When Na6MgCd3Sb2O12 (P2) is calculated with DFT-r2SCAN, the bulk modulus is 96 GPa.